- an O vacancy near the interface of SiO2 on Si0.75Ge0.25(001) strained to Si, 2.0 Å into the amorphous SiO2 from interface 1, total charge 0, reaction: Si-Si + HCl → Si-Cl + H-Si: HSE06 hybrid DFT (remark: one path at one site in one model; may include a change elsewhere in the stack; not checked against measurements) IS energy referenced to the separated reactants, neutral site and gas-phase HCl 0.93 eV, E_TS − E(site⁰) − E(HCl, gas) 1.99 eV, E_FS relative to neutral site + HCl(g) -0.43 eV